Simulation summary

MnZr3Sc3Sb2 in P-62m
functional: DFT-r2SCAN
Zr spin moment magnitude (with SOC): 0.16 μ_B
Mn spin moment magnitude (with SOC): 2.95 μ_B

Mn3WHf2 in R-3m
functional: DFT-r2SCAN
Hf spin moment magnitude (with SOC): 0.46 μ_B
W spin moment magnitude (with SOC): 0.49 μ_B
Mn spin moment magnitude (with SOC): 2.06 μ_B
spin contribution to the total magnetic moment with SOC: 3.80 μB per formula unit

Np2CaSrO8 in C2/m
functional: r2SCAN+U
Np spin moment magnitude (with SOC): 0.93 μ_B

NpNaK2Cl6 in P21/c
functional: r2SCAN+rVV10
Np spin moment magnitude (with SOC): 3.55 μ_B
spin contribution to the total magnetic moment with SOC: 3.88 μB per formula unit

PdFeHf2 in P4/mmm
functional: DFT-r2SCAN
Fe spin moment magnitude (with SOC): 1.81 μ_B

V5Sb4 in I4/m
functional: DFT-r2SCAN
V spin moment magnitude (with SOC): 1.84 μ_B
spin contribution to the total magnetic moment with SOC: 5.75 μB per formula unit

Cu3Cr3Te8 in R-3m
functional: DFT-r2SCAN
Cr spin moment magnitude (with SOC): 3.06 μ_B

Cu5Pt6Fe in Immm
functional: DFT-r2SCAN
Fe spin moment magnitude (with SOC): 3.49 μ_B
Pt spin moment magnitude (with SOC): 0.16 μ_B
spin contribution to the total magnetic moment with SOC: 4.59 μB per formula unit